Calculated properties

Compound & Symmetry & Method & Result \\
\hline
tetragonal AcOsAl$_4$Si$_2$ & P4/mmm, No. 123 & r²SCAN & Fermi-level DOS including spin-orbit effects 0.33 per eV per atom \\
monoclinic La$_3$Mg$_2$Bi$_6$ & C2/m, No. 12 & r2SCAN+rVV10 & Fermi-level DOS including spin-orbit effects 0.14 per eV per atom \\
ZrMnSb & Pnma & r²SCAN & Fermi-level DOS including spin-orbit effects 0.52 per eV per atom \\
cubic Sc$_6$Au$_2$ON & Fm-3m, No. 225 & r²SCAN & Fermi-level DOS including spin-orbit effects 0.84 per eV per atom \\
orthorhombic Hf$_6$Ru$_5$Ir & Immm, No. 71 & r²SCAN & Fermi-level DOS including spin-orbit effects 0.36 per eV per atom; cohesive energy E$_c$ including the spin-orbit interaction 6.98 eV per atom \\
SrCuAu4Sn2 & R-3m & r²SCAN & Fermi-level DOS including spin-orbit effects 0.28 per eV per atom \\
trigonal Ta$_2$MoSe$_2$S$_4$ & P3m1, No. 156 & r2SCAN+rVV10 & Fermi-level DOS including spin-orbit effects 0.43 per eV per atom \\
tetragonal Hf$_3$Ru$_2$Cu & P4/mmm, No. 123 & r²SCAN & Fermi-level DOS including spin-orbit effects 0.49 per eV per atom; cohesive energy E$_c$ including the spin-orbit interaction 6.30 eV per atom \\
rhombohedral AgAuBi$_6$ & R-3, No. 148 & r2SCAN+rVV10 & Fermi-level DOS including spin-orbit effects 0.42 per eV per atom \\
orthorhombic palladium diantimonide (PdSb$_2$) & Pnnm, No. 58 & r²SCAN & Fermi-level DOS including spin-orbit effects 0.40 per eV per atom \\
orthorhombic LaPtSi$_2$ & Cmcm, No. 63 & r²SCAN & Fermi-level DOS including spin-orbit effects 0.34 per eV per atom; cohesive energy E$_c$ including the spin-orbit interaction 5.67 eV per atom \\
rhombohedral CaNi$_2$Sb & R-3m, No. 166 & r²SCAN & Fermi-level DOS including spin-orbit effects 0.57 per eV per atom \\
Li2TiOsO6 & R3 & r²SCAN & Fermi-level DOS including spin-orbit effects 0.31 per eV per atom; cohesive energy E$_c$ including the spin-orbit interaction 5.40 eV per atom \\
Sr2Au9Zn3 & C222 & r²SCAN & Fermi-level DOS including spin-orbit effects 0.27 per eV per atom \\
La2Pt3Zn & Fmmm & r²SCAN & Fermi-level DOS including spin-orbit effects 0.61 per eV per atom; cohesive energy E$_c$ including the spin-orbit interaction 5.12 eV per atom \\
tetragonal NdNi₂Bi₂ & P4/nmm & r²SCAN & Fermi-level DOS including spin-orbit effects 0.43 per eV per atom \\
monoclinic Mg$_8$IrAg$_2$ & C2/m, No. 12 & r²SCAN & Fermi-level DOS including spin-orbit effects 0.34 per eV per atom \\
orthorhombic Y$_2$Ir$_3$Ge$_5$ & Ibam, No. 72 & r²SCAN & Fermi-level DOS including spin-orbit effects 0.33 per eV per atom \\
monoclinic Pt$_2$Ag$_3$Zn$_4$ & C2/m, No. 12 & r²SCAN & Fermi-level DOS including spin-orbit effects 0.24 per eV per atom \\
rhombohedral Zr$_4$TiTe$_8$ & R-3m, No. 166 & r2SCAN+rVV10 & Fermi-level DOS including spin-orbit effects 0.45 per eV per atom \\
orthorhombic Hf$_2$Zn$_2$Ga & Cmmm, No. 65 & r²SCAN & Fermi-level DOS including spin-orbit effects 0.39 per eV per atom \\
tetragonal Y$_5$Tl$_4$In & P4/mmm, No. 123 & r²SCAN & Fermi-level DOS including spin-orbit effects 0.62 per eV per atom \\
hexagonal Co$_{13}$Pt$_3$ & P-6m2, No. 187 & r²SCAN & Fermi-level DOS including spin-orbit effects 0.83 per eV per atom; cohesive energy E$_c$ including the spin-orbit interaction 4.77 eV per atom \\
Sr2YPd4Sn3 & P-4m2 & r²SCAN & Fermi-level DOS including spin-orbit effects 0.46 per eV per atom \\